First-principles data

Formula  Space group  Theory  Formation enthalpy [eV atom⁻¹]
SnGeO₃  #148  r²SCAN+rVV10  -1.72